Simulation summary

formula & system & functional & remark & result \\
\hline
gaseous SeF6 & name: selenium hexafluoride & B2GP-PLYP-D3(BJ)//ωB97X-D3(BJ) & not checked against measurements & VIE 15.40 eV; ionization energy (adiabatic, cation in loosely held pieces) 14.33 eV; vertical EA 1.51 eV; anion vertical detachment energy 4.47 eV \\
gaseous PbOF & name: fluorooxolead & CCSD(T)//ωB97X-D3(BJ) & not checked against measurements & VIE 10.62 eV; vertical EA 2.76 eV; adiabatic electron affinity EA_ad 3.04 eV; anion vertical detachment energy 3.42 eV \\
gaseous SI & name: sulfur monoiodide & ωB97M-V//ωB97X-D3(BJ) & not checked against measurements & VIE 9.12 eV; vertical EA 2.45 eV; adiabatic electron affinity EA_ad 2.55 eV; anion vertical detachment energy 2.60 eV \\
gaseous Ni(O)H & name: hydridooxonickel & PBE0-D3(BJ)//ωB97X-D3(BJ) & not checked against measurements; a ground state's spin is unsure & VIE 10.73 eV; adiabatic IP (cation undergoes rearrangement) 6.44 eV; vertical EA 2.48 eV; adiabatic electron affinity EA_ad 2.59 eV \\
gaseous IrCp(CO)(SMe2) & name: carbonyl(cyclopentadienyl)(dimethyl sulfide)iridium & B2GP-PLYP-D3(BJ)//ωB97X-D3(BJ) & not checked against measurements & VIE 6.65 eV; adiabatic IP 6.45 eV \\
gaseous OsO2 & name: osmium dioxide & ωB97M-V//ωB97X-D3(BJ) & - & VIE 10.43 eV \\
gaseous C5Me5H & name: pentamethylcyclopentadiene & B2GP-PLYP-D3(BJ)//ωB97X-D3(BJ) & - & VIE 7.31 eV; adiabatic IP 7.07 eV \\
gaseous GeH(GeH3) & name: (germyl)hydridogermanium & CCSD(T)//ωB97X-D3(BJ) & - & VIE 8.82 eV \\
gaseous La(NH2)2 & name: diamidolanthanum & PBE0-D3(BJ)//ωB97X-D3(BJ) & not checked against measurements & VIE 5.00 eV; adiabatic IP 4.86 eV; vertical EA 0.56 eV; adiabatic electron affinity EA_ad 0.56 eV; anion vertical detachment energy 0.60 eV \\
gaseous CF3 & name: trifluoromethyl radical & CCSD(T)//ωB97X-D3(BJ) & not checked against measurements & VIE 11.11 eV; vertical EA 0.48 eV; anion vertical detachment energy 3.03 eV \\
gaseous H2Se & name: hydrogen selenide & ωB97M-V//ωB97X-D3(BJ) & - & VIE 9.75 eV \\
gaseous SiFBrI2 & name: bromofluorodiiodosilane & r2SCAN-D4//ωB97X-D3(BJ) & this method's mean absolute error is over its lab check's limit & VIE 9.36 eV \\